Simulation summary

Compound, Functional, "dTS(ad–V), shortest, lowest-barrier hop [angstrom]", "Adatom height at the transition state of the easiest hop, relative to the clean surface's outermost atom [angstrom]", Bader charge at the transition state of the lowest-barrier hop [e], Absolute Hirshfeld spin moment of the adatom at the saddle point of the easiest hop [μB]
lone Ti ad-atom on V(110), DFT (PBEsol), 1.97, 1.80, 0.40, 0.00